## single adatom of Ru on Cu(111) with one quarter of its top-layer sites taken by Si
transition-state theory on r²SCAN+rVV10 results
remark: not checked against measurements; a lower route may have been missed; functionals disagree on its spin; the added element's arrangement is assumed; the prefactor is assumed, and may be tenfold off
rate per path of exchange with a surface atom (25 °C): 0.00050 s⁻¹
rate per path of exchange with a surface atom (100 °C): 0.80 s⁻¹
rate per path of exchange with a surface atom (250 °C): 3600 s⁻¹
rate per path of exchange with a surface atom (400 °C): 380000 s⁻¹

## single adatom of Mo on W(110) with one quarter of its top-layer sites taken by Co
transition-state theory on PBEsol results
remark: not checked against measurements; the added element's arrangement is assumed; the prefactor is assumed, and may be tenfold off
rate per path of exchange with a surface atom (25 °C): 4.1e-13 s⁻¹
rate per path of exchange with a surface atom (100 °C): 4.1e-08 s⁻¹
rate per path of exchange with a surface atom (250 °C): 0.021 s⁻¹
rate per path of exchange with a surface atom (400 °C): 30 s⁻¹